Simulation summary

- CsGeClI2 (P4/mmm): rev-vdW-DF2 hole mass (harmonic mean over directions) 0.051 m_e, shear modulus (Hill average) 12.98 GPa, Young's modulus (Hill average) 32.69 GPa, elastic constant C11 48.66 GPa, elastic constant C12 5.76 GPa
- Cs2SnPbCl3Br3 (Pm): LAK hole mass (harmonic mean over directions) 0.240 m_e